La$_{3}$Mg$_{4}$In$_{4}$ intermetallic in Immm, (121)-oriented surface
functional: BEEF-vdW, on RPBE's structures
ΔE$_{ads}$ of Cl* (DFT, BEEF-vdW): -2.51 eV

technetium silicide (Tc$_{5}$Si$_{3}$) in I4/mcm
functional: DFT (PBEsol)
K$_{0}$: 283 GPa

scandium tantalum carbide (Sc$_{5}$TaC$_{4}$) in C2
functional: DFT (r2SCAN)
density: 5.00 g/cm3
E$_{hull}$ (compound itself excluded from the hull): 11 meV/atom
E$_{coh}$ per atom: 6.52 eV atom⁻¹
electronic DOS g(E$_{F}$): 0.33 per eV per atom

Mg3MoO6 in R3
functional: a learned potential, on slabs that it relaxed and DFT didn't
area-weighted surface energy of the Wulff shape (MLIP-relaxed slabs, no DFT relaxation): 1.40 J m⁻²
Wulff area fraction of the main facet family from slabs relaxed with a machine-learning potential but not with DFT: 32 %
flatness of the equilibrium crystal shape from slabs relaxed with a machine-learning potential rather than DFT: 1.13
equilibrium morphology elongation (slabs optimised with an ML potential, not with DFT): 1
sphericity Ψ of the Wulff construction from slabs optimized with a machine-learned interatomic potential and not with DFT: 0.95